Nb$_{10}$Ga$_{3}$Sn$_{3}$ (P1), neutral vacancy on the Ga sublattice (V$_{\mathrm{Ga}}$) (next to 2 Ga and 8 Nb), supercell of 32 atoms by DFT-r2SCAN → DOS within ~0.4 eV of E$_{F}$ 0.630 states/eV per atom
Sc$_{2}$Pt$_{3}$CuSi$_{4}$ (P-4m2) by TM → DOS within ~0.4 eV of E$_{F}$ 0.452 states/eV per atom